At the DFT-PBEsol level, Ti substituting for Si at the coincidence interface of tetragonal MoSi2(110) with Ti-terminated TiN(111) (A = 0.71 nm² per solute, coincidence lattice of 4:9 surface meshes, azimuthal rotation 0.1°, TiN strained by 0.9% and 0.6%) (remark: the same calculation in r2SCAN missed its lab check; an idealized interface, with no sites tried inside the TiN; the conductor would break within itself first) shows a Rice-Wang change in the work of separation per solute atom (negative if embrittling) (solute on the TiN fracture surface) of 2.03 eV. According to DFT-PBEsol, a triangular 10-atom Ti island on the (0001) surface of Ti (titanium) [P63/mmc, no. 194] (6×6 cell, unreconstructed, 1 ML high in bulk stacking, all edges A steps (square microfacets)) has a lowering of its energy by relaxation of 1.51 eV, a mean bond length within the island of 2.822 Å and a mean height above the clean terrace of 2.21 Å. At the harmonic transition-state theory on optB88-vdW//rev-vdW-DF2 level, the reaction Al(N(CH3)2)(iPr-amd)* → Al(iPr-amd)* + N(CH3)2* on Al/Cu-terminated θ-CuAl2(101) (iPr-amd: N,N'-diisopropylacetamidinate) (remark: the same calculation in rev-vdW-DF2 missed its lab check on barriers) shows a log10 of the forward rate constant in s⁻¹ (200 °C) of 5.8, a log10 of the forward rate constant in s⁻¹ (300 °C) of 7.2, a log10 of the forward rate constant in s⁻¹ (400 °C) of 8.2 and a log10 of the backward rate constant in s⁻¹ (300 °C, per site at unit coverages) of 11.0. At the transition-state theory on RPBE with r²SCAN+rVV10's prefactor level, a Sb monomer at a close-packed step on W(110) (remark: the same calculation in r2SCAN+rVV10 missed its lab check on barriers) shows a rate per path of hopping along the step's foot (25 °C) of 22000 s⁻¹, a rate per path of hopping along the step's foot (100 °C) of 870000 s⁻¹, a rate per path of hopping along the step's foot (250 °C) of 5.7e+07 s⁻¹ and a rate per path of hopping along the step's foot (400 °C) of 5.8e+08 s⁻¹.